| Compound | Functional | Remark | r(B···H) of the scissile bond in the transition structure [Å] | ν‡ (magnitude of the imaginary frequency, fixed slab) [cm-1] | Bader charge on the adsorbate in the transition state (net) [e] | ZPE(TS) − ZPE(reactant state) [eV] |
|---|---|---|---|---|---|---|
| the reaction BH* → B* + H* on Rh(100) | rev-vdW-DF2 | the saddle is mainly another motion than the bond's breaking | 1.41 | 177 | 0.11 | -0.01 |